Computed values

According to r2SCAN meta-GGA, orthorhombic CeFe2GeC (space group Cmcm, #63) has a density of 7.52 g cm⁻³, an energy above the lowest-energy combination of other phases of 12 meV per atom, a cohesive energy per atom of 5.29 eV per atom and a total density of states (TDOS) at E$_{F}$ of 0.18 per eV per atom.
According to r2SCAN meta-GGA, Y$_{2}$MgAg$_{3}$ (space group P$\bar{3}$m1, #164) has a V/N of 22.1 Å3/atom.
According to r2SCAN+rVV10, a (001)-oriented surface of ScIn$_{3}$S$_{6}$ (space group I4$_{1}$/amd, #141) has a surface energy of 0.34 J m⁻².
According to HSE06 hybrid DFT, Na5SiAs3 (space group P21/c) has a total magnetic moment per atom of 0.00 Bohr magnetons per atom.